{"formula": "EuTiSiO5", "sg": "C2/c", "xc": "DFT-HSE06", "computed band gap [eV]": 0.67}
{"formula": "Mg(HSO4)2·H2O", "sg": "P21/c", "xc": "r2SCAN+rVV10", "computed band gap [eV]": 6.73}
{"formula": "Pb2MnUO6", "sg": "C2/m", "xc": "r2SCAN+U", "computed band gap [eV]": 1.05}
{"formula": "Sr2ScPt7P3", "sg": "I-4m2", "xc": "DFT-r2SCAN", "computed band gap [eV]": 0.00}
{"formula": "ordered Ge0.4375Si0.5625", "sg": "Pm", "xc": "DFT-HSE06", "computed band gap [eV]": 0.98}
{"formula": "LaCuAsF", "sg": "P4/nmm", "xc": "DFT-HSE06", "computed band gap [eV]": 0.00}
{"formula": "LaCrF6", "sg": "Fm-3m", "xc": "r2SCAN+U", "computed band gap [eV]": 4.20}
{"formula": "Fe2TiAl", "sg": "P4/mmm", "xc": "DFT-r2SCAN", "computed band gap [eV]": 0.00}
{"formula": "CsLuZnTe2Se", "sg": "Cmcm", "xc": "r2SCAN+rVV10", "computed band gap [eV]": 1.71}
{"formula": "Ni2Si", "sg": "Pmmn", "observed": "Ni2Si (Pnma): band gap = 0 eV (metallic, no gap)", "xc": "DFT-r2SCAN", "computed band gap [eV]": 0.00}
{"formula": "CsNi2S3", "sg": "P-3m1", "xc": "DFT-HSE06", "computed band gap [eV]": 1.36}
{"formula": "PdSnAs", "sg": "P21/c", "xc": "DFT-HSE06", "computed band gap [eV]": 0.00}
{"formula": "Ca2ScSbO6", "sg": "C2/m", "xc": "DFT-HSE06", "computed band gap [eV]": 5.53}
{"formula": "PaNpO4", "sg": "P4/mmm", "xc": "DFT-r2SCAN", "computed band gap [eV]": 0.00}
{"formula": "Sc6GeTe2Se3", "sg": "C2/m", "xc": "DFT-HSE06", "computed band gap [eV]": 0.00}
{"formula": "η-Mo6Co6C", "xc": "DFT-r2SCAN", "computed band gap [eV]": 0.00}
{"formula": "Ag2PbGeF8", "sg": "P2/m", "xc": "DFT-HSE06", "computed band gap [eV]": 3.79}
{"formula": "YV2Ga4", "sg": "I4/mmm", "xc": "DFT-r2SCAN", "computed band gap [eV]": 0.00}
{"formula": "Cs2Te2O5", "sg": "Pbca", "xc": "DFT-r2SCAN", "computed band gap [eV]": 3.14}
{"formula": "K2TaO3F", "sg": "I4mm", "xc": "DFT-HSE06", "computed band gap [eV]": 3.84}
{"formula": "Ag3SbO4", "sg": "P4122", "xc": "DFT-HSE06", "computed band gap [eV]": 1.07}
{"formula": "V3W4Cr", "sg": "P4/mmm", "xc": "DFT-r2SCAN", "computed band gap [eV]": 0.00}
{"formula": "C17H10AgF5N4O2", "sg": "P-1", "xc": "DFT-HSE06", "computed band gap [eV]": 2.82}
{"formula": "In2NpI4Br2", "sg": "C2/m", "xc": "r2SCAN+U", "computed band gap [eV]": 1.22}
{"formula": "Li6Sr3Nb2O11", "sg": "Pmma", "xc": "DFT-HSE06", "computed band gap [eV]": 5.20}
{"formula": "Ni4Pd5Pt2", "sg": "C2/m", "xc": "DFT-HSE06", "computed band gap [eV]": 0.00}
{"formula": "CoP4O12", "sg": "P-1", "xc": "DFT-HSE06", "computed band gap [eV]": 2.29}
{"formula": "Tl2Co3F8", "sg": "C2/m", "xc": "DFT-HSE06", "computed band gap [eV]": 4.20}
{"formula": "Ca5Ti2N6", "sg": "P-1", "xc": "DFT-r2SCAN", "computed band gap [eV]": 2.32}
{"formula": "ScAuIn2", "sg": "P4/mmm", "xc": "DFT-r2SCAN", "computed band gap [eV]": 0.00}
{"formula": "TlCuVCl5", "sg": "C2/c", "xc": "DFT-HSE06", "computed band gap [eV]": 1.78}
{"formula": "BaGeS2", "sg": "Pmc21", "xc": "DFT-HSE06", "computed band gap [eV]": 1.55}